Relaxed structures from a DFT study of these cases:
- the reaction Ge(HCOO)* + HCOOH(g) → Ge(HCOO)2* + H* (on O) at a top Ge atom (originally bonded to 5 O) on bare rutile GeO2(110)
- a top Ge atom (originally bonded to 5 O) carrying 1 HCOO (the surface has 1 H on its O atoms) on bare rutile GeO2(110)
- a top Ge atom (originally bonded to 5 O) carrying 2 HCOO (the surface has 2 H on its O atoms) on bare rutile GeO2(110)

They can include metastable forms and reference structures, such as a clean host or a free molecule. Learned potentials proposed many of the starting structures, and made any amorphous part.

A slab (C2Ge64H4O132), relaxed in r2SCAN+rVV10 with the first 96 atoms held:
202
Lattice="13.0533 0 0 -5.9274 10.9367 0 0 0 32.5" pbc="T T F"
O 6.525 0 6
O 9.047 1.367 6
O 11.57 2.734 6
O 1.039 4.101 6
O 3.561 5.469 6
O 6.084 6.836 6
O 8.606 8.203 6
O -1.925 9.57 6
Ge 7.786 0.684 7.066
Ge 10.309 2.051 7.066
Ge -0.222 3.418 7.066
Ge 2.3 4.785 7.066
Ge 4.822 6.152 7.066
Ge 7.345 7.519 7.066
Ge -3.186 8.886 7.066
Ge -0.664 10.253 7.066
O 11.24 0.332 7.162
O 4.332 1.034 7.163
O 0.709 1.699 7.162
O 6.855 2.402 7.163
O 3.231 3.066 7.162
O 9.377 3.769 7.163
O 5.753 4.434 7.162
O -1.154 5.136 7.163
O 8.276 5.801 7.162
O 1.369 6.503 7.163
O -2.255 7.168 7.162
O 3.891 7.87 7.163
O 0.267 8.535 7.162
O 6.414 9.237 7.163
O 2.79 9.902 7.162
O -4.117 10.604 7.163
Ge 13.052 0 7.459
Ge 2.521 1.367 7.459
Ge 5.043 2.734 7.459
Ge 7.566 4.101 7.459
Ge 10.088 5.468 7.459
Ge -0.443 6.835 7.459
Ge 2.079 8.203 7.459
Ge 4.602 9.57 7.459
O 6.525 0 8.44
O 9.047 1.367 8.44
O 11.569 2.734 8.44
O 1.038 4.101 8.44
O 3.561 5.468 8.44
O 6.083 6.835 8.44
O 8.606 8.202 8.44
O -1.925 9.569 8.44
O 13.051 0 9.256
O 2.52 1.367 9.256
O 5.043 2.734 9.256
O 7.565 4.101 9.256
O 10.087 5.468 9.256
O -0.444 6.836 9.256
O 2.079 8.203 9.256
O 4.601 9.57 9.256
Ge 6.524 0 10.282
Ge 9.046 1.367 10.282
Ge 11.569 2.734 10.282
Ge 1.038 4.101 10.282
Ge 3.56 5.468 10.282
Ge 6.083 6.835 10.282
Ge 8.605 8.202 10.282
Ge -1.926 9.569 10.282
O 4.682 0.388 10.39
O 10.889 0.978 10.391
O 7.204 1.756 10.39
O 0.358 2.345 10.391
O 9.727 3.123 10.39
O 2.88 3.713 10.391
O -0.804 4.49 10.39
O 5.403 5.08 10.391
O 1.718 5.857 10.39
O 7.925 6.447 10.391
O 4.241 7.224 10.39
O -2.606 7.814 10.391
O 6.763 8.591 10.39
O -0.083 9.181 10.391
O -3.768 9.958 10.39
O 2.439 10.548 10.391
Ge 1.259 0.683 10.512
Ge 3.781 2.051 10.512
Ge 6.304 3.418 10.512
Ge 8.826 4.785 10.512
Ge -1.705 6.152 10.512
Ge 0.818 7.519 10.512
Ge 3.34 8.886 10.512
Ge 5.862 10.253 10.512
O 13.051 0 11.677
O 2.52 1.367 11.677
O 5.043 2.734 11.677
O 7.565 4.101 11.677
O 10.087 5.468 11.677
O -0.444 6.835 11.677
O 2.079 8.202 11.677
O 4.601 9.569 11.677
O 6.516 0.002 12.243
O -1.476 2.733 12.243
O 6.083 6.835 12.232
O 9.046 1.367 12.251
O 1.066 4.1 12.253
O 3.589 5.479 12.286
O 8.577 8.192 12.285
O -1.954 9.571 12.253
Ge 7.784 0.678 13.411
Ge 10.31 2.056 13.411
Ge -0.212 3.428 13.394
Ge 2.338 4.808 13.446
Ge -3.226 8.863 13.446
Ge -0.675 10.243 13.394
O 11.21 0.404 13.544
O 4.368 0.989 13.548
O 0.672 1.745 13.548
O 6.883 2.33 13.544
O 9.417 3.7 13.52
O -1.118 5.08 13.525
O 8.27 5.832 13.542
Ge 4.861 6.182 13.51
O 1.398 6.454 13.548
O -2.285 7.217 13.548
Ge 7.305 7.488 13.51
O 3.896 7.838 13.542
O 0.231 8.591 13.524
O 2.749 9.971 13.52
Ge 2.52 1.367 13.586
Ge 5.05 2.738 13.622
O 3.214 3.11 13.553
Ge 7.57 4.105 13.611
O 5.735 4.455 13.558
Ge -2.963 5.464 13.634
Ge -0.444 6.835 13.636
Ge 2.075 8.207 13.634
O 6.431 9.216 13.558
Ge 4.596 9.566 13.611
O -4.102 10.56 13.553
Ge 7.116 10.933 13.622
O 9.047 1.367 14.682
O -1.479 2.739 14.664
O 1.034 4.075 14.654
O 3.573 5.436 14.732
O 6.083 6.835 14.677
O -4.461 8.235 14.732
O -1.921 9.595 14.654
O 0.592 10.932 14.664
O 2.52 1.367 15.439
O 5.054 2.741 15.546
O 7.615 4.043 15.451
O -2.926 5.424 15.484
O -0.444 6.836 15.48
O 2.039 8.247 15.484
O 4.551 9.628 15.451
O 7.112 10.929 15.546
Ge 1.037 4.09 16.438
Ge -1.925 9.58 16.438
Ge 6.527 0 16.45
Ge 9.047 1.367 16.471
Ge 11.565 2.734 16.45
Ge 3.56 5.504 16.605
O 7.876 6.466 16.563
O 4.29 7.205 16.565
Ge 8.605 8.167 16.604
Ge 1.308 0.69 16.749
Ge 3.731 2.044 16.749
Ge 6.377 3.475 16.739
O 2.838 3.725 16.717
O 1.698 5.783 16.655
O -2.586 7.888 16.655
O -3.725 9.946 16.718
Ge 5.788 10.195 16.738
O 4.712 0.377 16.752
O 10.887 1.021 16.776
O 7.206 1.713 16.777
O 0.328 2.357 16.752
O 9.767 3.053 16.79
O -0.765 4.407 16.791
Ge 8.831 4.836 16.815
O 5.412 5.118 16.841
Ge -1.703 6.179 16.838
Ge 0.814 7.491 16.838
O 6.753 8.553 16.841
Ge 3.334 8.835 16.815
O -0.123 9.263 16.791
O 2.398 10.618 16.79
Ge 6.083 6.835 17.176
O 2.52 1.367 17.893
O 7.593 4.083 17.894
O -2.981 5.518 17.917
O -0.444 6.835 17.928
O 2.093 8.152 17.917
O 4.573 9.588 17.893
O -0.009 0.019 17.977
O 5.048 2.716 17.977
H 4.692 3.362 18.604
O 3.436 5.462 18.557
O -4.326 8.206 18.558
H -5.581 10.311 18.606
O 7.194 6.598 18.945
O 4.964 7.073 18.949
C 3.991 6.369 19.263
C 8.169 7.3 19.261
H 3.563 6.518 20.261
H 8.594 7.148 20.26

A slab (C2Ge64H4O132), relaxed in r2SCAN+rVV10 with the first 96 atoms held:
202
Lattice="13.0533 0 0 -5.9274 10.9367 0 0 0 32.5" pbc="T T F"
O 6.525 0 6
O 9.047 1.367 6
O 11.57 2.734 6
O 1.039 4.101 6
O 3.561 5.469 6
O 6.084 6.836 6
O 8.606 8.203 6
O -1.925 9.57 6
Ge 7.786 0.684 7.066
Ge 10.309 2.051 7.066
Ge -0.222 3.418 7.066
Ge 2.3 4.785 7.066
Ge 4.822 6.152 7.066
Ge 7.345 7.519 7.066
Ge -3.186 8.886 7.066
Ge -0.664 10.253 7.066
O 11.24 0.332 7.162
O 4.332 1.034 7.163
O 0.709 1.699 7.162
O 6.855 2.402 7.163
O 3.231 3.066 7.162
O 9.377 3.769 7.163
O 5.753 4.434 7.162
O -1.154 5.136 7.163
O 8.276 5.801 7.162
O 1.369 6.503 7.163
O -2.255 7.168 7.162
O 3.891 7.87 7.163
O 0.267 8.535 7.162
O 6.414 9.237 7.163
O 2.79 9.902 7.162
O -4.117 10.604 7.163
Ge 13.052 0 7.459
Ge 2.521 1.367 7.459
Ge 5.043 2.734 7.459
Ge 7.566 4.101 7.459
Ge 10.088 5.468 7.459
Ge -0.443 6.835 7.459
Ge 2.079 8.203 7.459
Ge 4.602 9.57 7.459
O 6.525 0 8.44
O 9.047 1.367 8.44
O 11.569 2.734 8.44
O 1.038 4.101 8.44
O 3.561 5.468 8.44
O 6.083 6.835 8.44
O 8.606 8.202 8.44
O -1.925 9.569 8.44
O 13.051 0 9.256
O 2.52 1.367 9.256
O 5.043 2.734 9.256
O 7.565 4.101 9.256
O 10.087 5.468 9.256
O -0.444 6.836 9.256
O 2.079 8.203 9.256
O 4.601 9.57 9.256
Ge 6.524 0 10.282
Ge 9.046 1.367 10.282
Ge 11.569 2.734 10.282
Ge 1.038 4.101 10.282
Ge 3.56 5.468 10.282
Ge 6.083 6.835 10.282
Ge 8.605 8.202 10.282
Ge -1.926 9.569 10.282
O 4.682 0.388 10.39
O 10.889 0.978 10.391
O 7.204 1.756 10.39
O 0.358 2.345 10.391
O 9.727 3.123 10.39
O 2.88 3.713 10.391
O -0.804 4.49 10.39
O 5.403 5.08 10.391
O 1.718 5.857 10.39
O 7.925 6.447 10.391
O 4.241 7.224 10.39
O -2.606 7.814 10.391
O 6.763 8.591 10.39
O -0.083 9.181 10.391
O -3.768 9.958 10.39
O 2.439 10.548 10.391
Ge 1.259 0.683 10.512
Ge 3.781 2.051 10.512
Ge 6.304 3.418 10.512
Ge 8.826 4.785 10.512
Ge -1.705 6.152 10.512
Ge 0.818 7.519 10.512
Ge 3.34 8.886 10.512
Ge 5.862 10.253 10.512
O 13.051 0 11.677
O 2.52 1.367 11.677
O 5.043 2.734 11.677
O 7.565 4.101 11.677
O 10.087 5.468 11.677
O -0.444 6.835 11.677
O 2.079 8.202 11.677
O 4.601 9.569 11.677
O 6.517 0.002 12.242
O -1.482 2.742 12.244
O 6.087 6.827 12.23
O 9.042 1.378 12.253
O 1.058 4.116 12.253
O 3.591 5.477 12.287
O 8.58 8.184 12.287
O -1.947 9.555 12.251
Ge 7.785 0.678 13.409
Ge 10.314 2.049 13.412
Ge -0.208 3.423 13.393
Ge 2.338 4.814 13.448
Ge -3.229 8.864 13.447
Ge -0.675 10.24 13.389
O 11.2 0.403 13.53
O 4.363 0.981 13.538
O 0.677 1.757 13.518
O 6.883 2.332 13.542
O 9.423 3.708 13.541
Ge 4.864 6.179 13.512
O 1.396 6.458 13.535
Ge 7.295 7.503 13.511
O 3.905 7.842 13.543
O 0.242 8.593 13.53
O 2.748 9.971 13.534
O -4.097 10.55 13.539
Ge 13.044 0.002 13.634
Ge 2.513 1.363 13.601
Ge 5.042 2.73 13.616
O 3.211 3.116 13.558
Ge 7.565 4.104 13.591
O 5.73 4.448 13.56
O -1.133 5.08 13.551
Ge 10.085 5.467 13.623
O 8.272 5.828 13.554
Ge -0.437 6.838 13.608
O -2.281 7.208 13.558
Ge 2.087 8.204 13.643
O 6.432 9.214 13.551
Ge 4.6 9.569 13.645
O 6.515 0.002 14.661
O 9.039 1.381 14.685
O -1.477 2.737 14.666
O 1.022 4.097 14.653
O 3.547 5.491 14.734
O 6.091 6.821 14.674
O -4.431 8.174 14.734
O -1.908 9.574 14.651
O 2.494 1.35 15.444
O 7.614 4.044 15.44
O -0.023 0.05 15.486
O 5.047 2.687 15.527
O 10.085 5.467 15.549
O -0.416 6.845 15.454
O 2.085 8.208 15.502
O 4.554 9.632 15.485
Ge 1.036 4.1 16.437
Ge -1.918 9.566 16.435
Ge 0.603 10.929 16.441
Ge 9.046 1.375 16.472
Ge 11.571 2.731 16.451
O 2.835 3.708 16.648
O 5.417 5.087 16.589
Ge 3.589 5.461 16.612
Ge 8.579 8.22 16.609
O 6.755 8.528 16.576
Ge 3.688 2.023 16.715
Ge 6.329 3.476 16.71
O 1.718 5.777 16.718
Ge -1.634 6.209 16.731
O -2.593 7.86 16.705
O -3.697 9.941 16.652
O 4.721 0.358 16.789
Ge 1.244 0.649 16.843
O 10.85 1.06 16.791
O 7.202 1.718 16.789
O 0.318 2.413 16.791
O 9.759 3.106 16.785
O -0.802 4.45 16.752
Ge 8.775 4.775 16.763
O 4.316 7.183 16.828
O -0.111 9.246 16.764
Ge 5.87 10.205 16.811
O 2.396 10.626 16.791
O 7.89 6.454 16.862
Ge 0.862 7.505 16.861
Ge 3.365 8.871 16.855
Ge 6.088 6.84 17.219
O 2.522 1.361 17.899
O 4.989 2.797 17.948
O 7.564 4.063 17.887
O -0.443 6.838 17.906
O 2.091 8.208 17.941
O 4.598 9.601 17.921
O 7.131 10.881 17.919
O -2.933 5.465 17.979
O 3.513 5.31 18.551
H -3.269 6.126 18.602
O -4.341 8.316 18.556
H 5.296 2.212 18.65
O 5.672 5.843 18.954
O 6.533 7.945 18.982
C 4.538 5.427 19.278
C 7.657 8.374 19.275
H 4.415 5.118 20.322
H 7.783 8.837 20.26

A slab (C2Ge64H4O132), relaxed in r2SCAN+rVV10 with the first 96 atoms held:
202
Lattice="13.0533 0 0 -5.9274 10.9367 0 0 0 32.5" pbc="T T F"
O 6.525 0 6
O 9.047 1.367 6
O 11.57 2.734 6
O 1.039 4.101 6
O 3.561 5.469 6
O 6.084 6.836 6
O 8.606 8.203 6
O -1.925 9.57 6
Ge 7.786 0.684 7.066
Ge 10.309 2.051 7.066
Ge -0.222 3.418 7.066
Ge 2.3 4.785 7.066
Ge 4.822 6.152 7.066
Ge 7.345 7.519 7.066
Ge -3.186 8.886 7.066
Ge -0.664 10.253 7.066
O 11.24 0.332 7.162
O 4.332 1.034 7.163
O 0.709 1.699 7.162
O 6.855 2.402 7.163
O 3.231 3.066 7.162
O 9.377 3.769 7.163
O 5.753 4.434 7.162
O -1.154 5.136 7.163
O 8.276 5.801 7.162
O 1.369 6.503 7.163
O -2.255 7.168 7.162
O 3.891 7.87 7.163
O 0.267 8.535 7.162
O 6.414 9.237 7.163
O 2.79 9.902 7.162
O -4.117 10.604 7.163
Ge 13.052 0 7.459
Ge 2.521 1.367 7.459
Ge 5.043 2.734 7.459
Ge 7.566 4.101 7.459
Ge 10.088 5.468 7.459
Ge -0.443 6.835 7.459
Ge 2.079 8.203 7.459
Ge 4.602 9.57 7.459
O 6.525 0 8.44
O 9.047 1.367 8.44
O 11.569 2.734 8.44
O 1.038 4.101 8.44
O 3.561 5.468 8.44
O 6.083 6.835 8.44
O 8.606 8.202 8.44
O -1.925 9.569 8.44
O 13.051 0 9.256
O 2.52 1.367 9.256
O 5.043 2.734 9.256
O 7.565 4.101 9.256
O 10.087 5.468 9.256
O -0.444 6.836 9.256
O 2.079 8.203 9.256
O 4.601 9.57 9.256
Ge 6.524 0 10.282
Ge 9.046 1.367 10.282
Ge 11.569 2.734 10.282
Ge 1.038 4.101 10.282
Ge 3.56 5.468 10.282
Ge 6.083 6.835 10.282
Ge 8.605 8.202 10.282
Ge -1.926 9.569 10.282
O 4.682 0.388 10.39
O 10.889 0.978 10.391
O 7.204 1.756 10.39
O 0.358 2.345 10.391
O 9.727 3.123 10.39
O 2.88 3.713 10.391
O -0.804 4.49 10.39
O 5.403 5.08 10.391
O 1.718 5.857 10.39
O 7.925 6.447 10.391
O 4.241 7.224 10.39
O -2.606 7.814 10.391
O 6.763 8.591 10.39
O -0.083 9.181 10.391
O -3.768 9.958 10.39
O 2.439 10.548 10.391
Ge 1.259 0.683 10.512
Ge 3.781 2.051 10.512
Ge 6.304 3.418 10.512
Ge 8.826 4.785 10.512
Ge -1.705 6.152 10.512
Ge 0.818 7.519 10.512
Ge 3.34 8.886 10.512
Ge 5.862 10.253 10.512
O 13.051 0 11.677
O 2.52 1.367 11.677
O 5.043 2.734 11.677
O 7.565 4.101 11.677
O 10.087 5.468 11.677
O -0.444 6.835 11.677
O 2.079 8.202 11.677
O 4.601 9.569 11.677
O -1.478 2.734 12.247
O 6.076 6.833 12.222
O -1.948 9.564 12.249
O 0.59 10.935 12.247
O 9.043 1.367 12.251
O 1.069 4.108 12.252
O 3.593 5.486 12.295
O 8.58 8.195 12.275
Ge 7.78 0.682 13.41
Ge 10.31 2.055 13.41
Ge -0.205 3.428 13.395
Ge -3.224 8.87 13.442
Ge -0.678 10.241 13.396
O 11.198 0.401 13.539
O 4.365 0.982 13.548
O 0.676 1.756 13.524
O 6.882 2.329 13.546
O 9.413 3.694 13.527
Ge 2.342 4.812 13.452
O -1.116 5.08 13.52
O 8.276 5.832 13.542
Ge 4.875 6.169 13.525
O 1.399 6.457 13.542
Ge 7.301 7.503 13.466
O 0.231 8.59 13.517
O 2.753 9.969 13.529
O -4.097 10.558 13.528
Ge 13.047 0.002 13.61
Ge 2.515 1.366 13.613
Ge 5.046 2.729 13.637
O 3.214 3.113 13.565
Ge 7.57 4.102 13.618
O 5.733 4.448 13.562
Ge -2.959 5.459 13.636
Ge -0.445 6.836 13.635
O -2.289 7.217 13.552
O 3.913 7.844 13.573
Ge 2.077 8.202 13.602
O 6.417 9.214 13.552
Ge 4.595 9.575 13.626
O 9.04 1.363 14.681
O 11.572 2.728 14.672
O 1.033 4.092 14.655
O 3.576 5.471 14.744
O 6.136 6.814 14.667
O 8.574 8.244 14.716
O -1.926 9.586 14.651
O 0.598 10.924 14.672
O 2.02 8.243 15.449
O -0.007 0.026 15.466
O 2.496 1.345 15.463
O 5.045 2.701 15.545
O 7.589 4.058 15.466
O -2.91 5.392 15.479
O -0.443 6.832 15.482
O 4.543 9.653 15.514
H 7.173 6.4 15.884
Ge 1.035 4.105 16.443
Ge -1.942 9.562 16.436
Ge 6.498 0.01 16.459
Ge 9.013 1.397 16.464
Ge -1.478 2.733 16.46
Ge 3.617 5.442 16.619
O 7.928 6.449 16.551
O -2.615 7.867 16.646
Ge 8.572 8.192 16.578
O 4.691 0.353 16.75
Ge 3.707 2.02 16.743
O 2.82 3.711 16.724
O 1.724 5.792 16.674
O 4.22 7.23 16.721
Ge 3.225 8.891 16.707
O -3.732 9.925 16.732
Ge 5.899 10.313 16.735
O 10.831 1.015 16.805
O 7.199 1.703 16.785
O 0.324 2.389 16.754
O 9.766 3.058 16.785
Ge 6.294 3.551 16.777
O -0.777 4.424 16.79
Ge 8.835 4.785 16.821
Ge -1.728 6.164 16.837
Ge 0.786 7.471 16.842
O 6.738 8.579 16.81
O -0.134 9.253 16.775
O 2.414 10.617 16.82
Ge 1.262 0.672 16.876
O 5.324 5.061 16.903
O 13.019 0.021 17.921
O 2.53 1.367 17.927
O 7.582 4.08 17.909
O 10.05 5.505 17.92
O -0.47 6.827 17.933
Ge 5.491 7.723 17.913
O 2.044 8.216 17.891
O 4.699 9.389 17.933
O 5.036 2.637 17.991
O -4.325 8.07 18.548
H 4.671 3.254 18.64
O 3.315 5.419 18.66
O 6.769 7.067 19.097
C 7.99 7.41 19.288
O 4.408 7.248 19.411
C 3.564 6.305 19.497
H 8.394 7.064 20.243
H 3.022 6.272 20.449

A slab (C2Ge64H4O132), relaxed in r2SCAN+rVV10 with the first 96 atoms held:
202
Lattice="13.0533 0 0 -5.9274 10.9367 0 0 0 32.5" pbc="T T F"
O 6.525 0 6
O 9.047 1.367 6
O 11.57 2.734 6
O 1.039 4.101 6
O 3.561 5.469 6
O 6.084 6.836 6
O 8.606 8.203 6
O -1.925 9.57 6
Ge 7.786 0.684 7.066
Ge 10.309 2.051 7.066
Ge -0.222 3.418 7.066
Ge 2.3 4.785 7.066
Ge 4.822 6.152 7.066
Ge 7.345 7.519 7.066
Ge -3.186 8.886 7.066
Ge -0.664 10.253 7.066
O 11.24 0.332 7.162
O 4.332 1.034 7.163
O 0.709 1.699 7.162
O 6.855 2.402 7.163
O 3.231 3.066 7.162
O 9.377 3.769 7.163
O 5.753 4.434 7.162
O -1.154 5.136 7.163
O 8.276 5.801 7.162
O 1.369 6.503 7.163
O -2.255 7.168 7.162
O 3.891 7.87 7.163
O 0.267 8.535 7.162
O 6.414 9.237 7.163
O 2.79 9.902 7.162
O -4.117 10.604 7.163
Ge 13.052 0 7.459
Ge 2.521 1.367 7.459
Ge 5.043 2.734 7.459
Ge 7.566 4.101 7.459
Ge 10.088 5.468 7.459
Ge -0.443 6.835 7.459
Ge 2.079 8.203 7.459
Ge 4.602 9.57 7.459
O 6.525 0 8.44
O 9.047 1.367 8.44
O 11.569 2.734 8.44
O 1.038 4.101 8.44
O 3.561 5.468 8.44
O 6.083 6.835 8.44
O 8.606 8.202 8.44
O -1.925 9.569 8.44
O 13.051 0 9.256
O 2.52 1.367 9.256
O 5.043 2.734 9.256
O 7.565 4.101 9.256
O 10.087 5.468 9.256
O -0.444 6.836 9.256
O 2.079 8.203 9.256
O 4.601 9.57 9.256
Ge 6.524 0 10.282
Ge 9.046 1.367 10.282
Ge 11.569 2.734 10.282
Ge 1.038 4.101 10.282
Ge 3.56 5.468 10.282
Ge 6.083 6.835 10.282
Ge 8.605 8.202 10.282
Ge -1.926 9.569 10.282
O 4.682 0.388 10.39
O 10.889 0.978 10.391
O 7.204 1.756 10.39
O 0.358 2.345 10.391
O 9.727 3.123 10.39
O 2.88 3.713 10.391
O -0.804 4.49 10.39
O 5.403 5.08 10.391
O 1.718 5.857 10.39
O 7.925 6.447 10.391
O 4.241 7.224 10.39
O -2.606 7.814 10.391
O 6.763 8.591 10.39
O -0.083 9.181 10.391
O -3.768 9.958 10.39
O 2.439 10.548 10.391
Ge 1.259 0.683 10.512
Ge 3.781 2.051 10.512
Ge 6.304 3.418 10.512
Ge 8.826 4.785 10.512
Ge -1.705 6.152 10.512
Ge 0.818 7.519 10.512
Ge 3.34 8.886 10.512
Ge 5.862 10.253 10.512
O 13.051 0 11.677
O 2.52 1.367 11.677
O 5.043 2.734 11.677
O 7.565 4.101 11.677
O 10.087 5.468 11.677
O -0.444 6.835 11.677
O 2.079 8.202 11.677
O 4.601 9.569 11.677
O 6.518 0.001 12.243
O -1.482 2.742 12.244
O 6.088 6.826 12.226
O 9.041 1.378 12.253
O 1.059 4.117 12.253
O 3.591 5.476 12.288
O 8.58 8.183 12.286
O -1.946 9.554 12.251
Ge 7.785 0.677 13.41
Ge 10.314 2.048 13.41
Ge -0.207 3.423 13.39
Ge -3.23 8.864 13.448
Ge -0.675 10.239 13.388
O 11.199 0.403 13.531
O 4.364 0.981 13.537
O 0.677 1.757 13.518
O 6.884 2.331 13.542
O 9.424 3.709 13.544
Ge 2.339 4.814 13.451
Ge 4.865 6.179 13.51
O 1.396 6.457 13.536
Ge 7.294 7.502 13.51
O 3.905 7.841 13.54
O 0.243 8.591 13.533
O 6.432 9.214 13.548
O 2.748 9.971 13.536
O -4.096 10.55 13.537
Ge 13.044 0.001 13.633
Ge 2.514 1.362 13.601
Ge 5.043 2.729 13.616
O 3.211 3.115 13.56
Ge 7.566 4.103 13.592
O 5.732 4.446 13.562
O -1.135 5.08 13.554
Ge 10.084 5.47 13.623
O 8.272 5.826 13.555
Ge -0.436 6.837 13.608
O -2.281 7.208 13.559
Ge 2.088 8.203 13.644
Ge 4.601 9.567 13.645
O -1.906 9.574 14.65
O 6.516 0.001 14.661
O 9.039 1.383 14.686
O -1.478 2.74 14.663
O 1.019 4.099 14.654
O 3.55 5.491 14.738
O 6.089 6.821 14.668
O 8.622 8.173 14.733
O 2.497 1.347 15.443
O 7.618 4.038 15.443
O -0.022 0.046 15.483
O 5.049 2.685 15.528
O -0.415 6.84 15.456
O 2.089 8.203 15.504
O 4.555 9.626 15.486
O 10.08 5.476 15.556
Ge 11.577 2.72 16.444
Ge 1.039 4.096 16.438
Ge -1.918 9.565 16.433
Ge 0.605 10.923 16.441
Ge 9.047 1.369 16.473
O 2.837 3.703 16.643
O 5.423 5.085 16.6
Ge 3.595 5.458 16.617
Ge 8.578 8.213 16.611
O 6.754 8.523 16.575
O -3.696 9.94 16.64
Ge 3.689 2.02 16.714
Ge 6.331 3.472 16.714
O 1.72 5.773 16.716
Ge -1.638 6.22 16.733
O -2.592 7.861 16.701
O 4.723 0.354 16.789
Ge 1.248 0.641 16.841
O 10.853 1.052 16.783
O 7.204 1.713 16.792
O 0.322 2.406 16.784
O 9.765 3.1 16.806
O -0.802 4.442 16.775
Ge 8.769 4.779 16.763
O 4.322 7.177 16.848
O -0.11 9.24 16.763
Ge 5.875 10.196 16.807
O 2.398 10.621 16.791
O 7.889 6.452 16.853
Ge 0.866 7.499 16.861
Ge 3.37 8.864 16.858
Ge 6.095 6.837 17.257
O 2.524 1.357 17.897
O 7.57 4.056 17.892
O -0.439 6.828 17.91
O 2.093 8.205 17.943
O 4.602 9.6 17.923
O 7.128 10.884 17.917
O 4.99 2.79 17.95
O -2.971 5.534 17.969
O -4.37 8.371 18.543
H 5.296 2.2 18.648
O 3.492 5.292 18.552
H -2.654 5.017 18.717
O 5.651 5.79 18.986
O 6.524 7.884 18.968
C 4.512 5.383 19.292
C 7.64 8.356 19.26
H 4.371 5.057 20.33
H 7.741 8.796 20.258
